Simulation summary

compound	symmetry	method	ρ_calc [g/cm^3]	⟨dNN⟩ [Å]	lattice parameter a [Å]	mean bond length between the Cd site and its 4 nearest neighbours [Å]
cubic Cd₄SeS₃	P-43m, #215	GGA-PBEsol	5.060	2.544	5.897	2.554